Calculated properties

diamond cubic Si [Fd-3m], As on Si's site next to interstitial N, net spin 0 μB at charge +2 and 1 μB at charge +1 / HISS (remark: one charge is never the lowest (negative U); the pair isn't bound at some charges; this method missed its lab check) / double donor level (2+/+) above Ev 0.38 eV / double donor level (2+/+) below Ec 1.04 eV
perovskite SrZrO3 with 1 Mg for Sr in 8 formula units, stress-free, space group Pm, pseudocubic axes a ≤ b ≤ c, single domain at 0 K and fixed strain / r2SCAN+rVV10 with PBEsol's Born charges and ε∞ (remark: this method missed its lab check; the cell is polar, so this may be a frozen ferroelectric's response) / lowest principal static k-value 27.4 / middle principal value of the diagonalised static permittivity tensor 31.1 / largest principal zero-frequency dielectric constant 33.1
amorphous mixed oxide of indium, gallium and zinc in the atomic proportions 1:3:2, O atom (bonded to 1 In, 1 Ga and 1 Zn; 3.26 Å from the defect) at an O vacancy holding two H (charge 0; as two H on metals; the missing O was bonded to 2 Ga and 2 Zn; nearest metals Zn at 1.9 Å, Ga at 2.0 Å, Ga at 2.1 Å, Zn at 2.4 Å and Zn at 3.4 Å) / r2SCAN (remark: such values missed their lab check; a learned potential made the glass) / ¹⁷O quadrupolar coupling constant C_Q 6.65 MHz / asymmetry parameter η of the electric field gradient tensor 0.37
amorphous indium-gallium oxide (1:2 In:Ga), O atom (bonded to 3 In and 1 Ga; 3.18 Å from the defect) at an O vacancy holding one H (charge +1; as H on metal; the missing O was bonded to 2 In and 2 Ga; nearest metals Ga at 1.9 Å, In at 2.1 Å, In at 2.3 Å, Ga at 2.5 Å and Ga at 3.7 Å) / HSE06 on r2SCAN geometries (remark: such values missed their lab check; a learned potential made the glass; the structure isn't a minimum in HSE06) / ¹⁷O quadrupolar coupling constant C_Q 3.05 MHz
beta-silicon carbide, Fe_Si defect, 3C polytype, charge +2, spin 1, about Td symmetry, nucleus: C with 1 Fe at 1.91 Å and 3 Si at 1.92 Å, 1.91 Å from the atom with the most spin, mean of 4 alike / r2SCAN on HSE06 geometries (remark: may be spin-contaminated) / ∫(ρ↑ − ρ↓) dV over the atom's Voronoi cell -0.064 electrons
α-cristobalite SiO2(101) with 4.9 single silanols per nm², reaction O-SiH2I* + H2O2 → O-SiHI(OH)* + H2O (oxidant's insertion; following O-H* + SiH2I2 → O-SiH2I* + HI; the grafted Si is bonded to one O of the surface), 1.63 nm² cell / transition-state theory on rev-vdW-DF2//r2SCAN+rVV10 (remark: not checked against measurements; a lower path may exist; other bonds change too) / log10 reaction rate (s⁻¹ per free site, from the gas, 1 Torr, 100 °C) 5.0 / log10 reaction rate (s⁻¹ per free site, from the gas, 1 Torr, 200 °C) 4.1 / log10 reaction rate (s⁻¹ per free site, from the gas, 1 Torr, 300 °C) 3.5 / log10 reaction rate (s⁻¹ per free site, from the gas, 1 Torr, 400 °C) 3.2 / base-10 logarithm of the forward reaction rate constant (s⁻¹) from the adsorbed complex at 100 °C 7.9 / base-10 logarithm of the forward reaction rate constant (s⁻¹) from the adsorbed complex at 200 °C 8.7
Si0.5Ge0.5(100)-(2×1), with one Cl on each dimer atom, surface Si atom (bonded to Ge and Si, and to 2 O of the adsorbate; 2.9 Å below the adsorbate-free surface's top heavy atom) beside reacted O3 (split into 2 × O (on Si) and O (on Ge and Si)), coverage 0.82 per nm² / PBEsol ΔSCF on r2SCAN+rVV10 geometries (remark: one random arrangement of the alloy; other products may be lower) / Si 2p3/2 core ionization energy (relative to the vacuum level of the surface with no adsorbate, calibrated using one experimental peak) 106.50 eV / Si 2p3/2 binding energy shift relative to the substrate peak 1.13 eV
transition state for diffusion of B into the Si-terminated MnP-type RhSi(011) surface, cell axes b < a < c, 1.3 B per nm², linking the favoured site ≤ 2.15 Å deep and the favoured site 2.15–4.3 Å deep / rev-vdW-DF2 / maximum displacement of the host atoms 1.21 angstrom / elastic energy of the host crystal 2.28 eV
orthorhombic (Pca2_1) Hf0.5Zr0.5O2(111) ferroelectric capacitor with Ru(0001) electrodes at zero bias, 6 cation planes thick, ordered alloy, hcp Ru strained to fit the film, abrupt single-domain model, polarization counted from cubic fluorite, with Zn in place of all the outermost cations and 1 O removed for each outermost cation at its top interface, polarized toward the top interface, at the interface that the polarization points away from / r2SCAN+rVV10 (remark: not checked against measurements) / N_contacts/A for Zr(film)–Ru(electrode) 15.5 per nm² / d_min(Zr_film–Ru_electrode) 3.00 angstrom / average Zr(film)–Ru(electrode) bond length 3.40 angstrom
one H atom captured in an O vacancy in a-GaSnZnO_x (Ga:Sn:Zn = 1:2:4), mean of the values at the individual sites / DD-PBE0 + transition-state theory with r2SCAN prefactors (remark: a learned potential made the glass; not checked against measurements) / base-10 logarithm of the transition-state-theory rate (per second) for metal-bound H to hydroxyl conversion over the lowest barrier, q = +1, 100 °C -5.0 / base-10 logarithm of the transition-state-theory rate (per second) for metal-bound H to hydroxyl conversion over the lowest barrier, q = +1, 250 °C 0.2 / base-10 logarithm of the transition-state-theory rate (per second) for metal-bound H to hydroxyl conversion over the lowest barrier, q = +1, 400 °C 3.2
Ga2O3 in the amorphous phase, Ga atom (bonded to 5 O; 2.92 Å from the defect) at interstitial H (charge -1; as a hydroxyl; nearest metals Ga at 2.5 Å, Ga at 2.6 Å, Ga at 2.9 Å, Ga at 3.2 Å and Ga at 3.2 Å) / r2SCAN (remark: such values missed their lab check; a learned potential made the glass; it may ionize in a larger cell; metals trap two of the electrons) / ⁷¹Ga quadrupole coupling C_Q (eQV_zz/h) 26.1 MHz / asymmetry parameter η of the electric field gradient tensor 0.41
cleavage of Si3H8* into SiH3SiH2SiH2* + H* on a tetragonal WSi2(112) slab terminated by Si and pre-covered by 9.6 CO per nm², supercell area of 1.24 nm² / rev-vdW-DF2 (remark: this method missed its lab check on clean surfaces' barriers; the layer has a lower arrangement that the search missed; the surface itself rearranges; counts from the reactant's rearranged layer; the top may be too high, as its layer is in a higher form than the reactant's; the search may have missed a lower arrangement of the layer; may include a further rebuilding of the surface; the layer is metastable; only an estimate, as no saddle converged; the top lies below the separated reactants or products) / transition-state energy relative to the gas-phase reactant 0.70 eV